First-principles data

Calculations on monoclinic Cr8PaTiSn7As7O48 (No. 5) with r2SCAN+U yield a heat of formation of -2.0 eV atom⁻¹.